Computed values

According to HSE06 ΔSCF on r²SCAN+rVV10 geometries, an S atom (in C2H5S; bonded to C, and to 3 La of the surface) of reacted EtSH (split into C2H5S (on La) and H (on O)) on bare hexagonal La2O3(0001) (coverage 0.83 per nm²) (remark: not checked against measurements; other products may be lower; a little less sure, as it converged slowly) has a ΔBE(S 2p3/2) vs. S bonded to H and C in EtSH(g) of -3.39 eV. According to PBEsol ΔSCF on r²SCAN+rVV10 geometries, an S atom (in C2H5S; bonded to C, and to Al of the surface) of reacted EtSH (split into C2H5S (on Al) and H (on O)) on clean amorphous Al₂O₃ (coverage 0.90 per nm²) (remark: not checked against measurements; one small patch, and a learned potential made the glass; other products may be lower) has a ΔBE(S 2p3/2) vs. S bonded to H and C in EtSH(g) of -2.14 eV. At the HSE06 ΔSCF on r²SCAN+rVV10 geometries level, an S atom (in SH; bonded to H, and to 2 In of the surface) of the adsorbed product of the step OH* + H2S → SH* + H2O on hydroxylated bixbyite In2O3(111), with 3.4 bridging OH per nm² (coverage 0.56 per nm²) (remark: not checked against measurements; the product may have lower forms) shows a ΔBE(S 2p3/2) vs. gas-phase H₂S (reference S bonded to 2 H) of -3.73 eV. According to HSE06 ΔSCF on r²SCAN+rVV10 geometries, an S atom (in CH3O3S; bonded to 3 O and C) of reacted MeSO3H (split into CH3O3S (on Ti) and H (on O)) on hydroxylated anatase TiO2(001), with 4.7 terminal OH per nm² (coverage 0.78 per nm²) (remark: not checked against measurements; the real surface's full reconstruction is left out; other products may be lower) has an EB(S 2p3/2) − EB(S 2p3/2, S bonded to 3 O and C in gas-phase MeSO3H) of -0.61 eV. At the PBEsol ΔSCF on r²SCAN+rVV10 geometries level, an S atom (bonded to H and C, and to Si of the surface) of intact adsorbed EtSH on bare β-Si₃N₄ (101̄0) surface (coverage 0.76 per nm²) (remark: not checked against measurements) shows a ΔBE(S 2p3/2) vs. S bonded to H and C in EtSH(g) of 1.93 eV. According to r²SCAN ΔSCF on r²SCAN+rVV10 geometries, an S atom (in F3S; bonded to 3 F, and to O of the surface) of reacted SF4 (split into F3S (on O) and F (on Hf)) on hydroxylated monoclinic HfO2(-111), with 2.3 terminal OH and 2.3 bridging OH per nm² (coverage 0.76 per nm²) (remark: not checked against measurements; other products may be lower; less sure, as electrons probably drifted into a level that the hole pulls down) has a ΔBE(S 2p3/2) vs. gas-phase SF₄ (reference S bonded to 4 F) of -3.13 eV and a final-state contribution to the S 2p3/2 core-level shift relative to S bonded to 4 F in gas-phase SF₄ of -2.04 eV.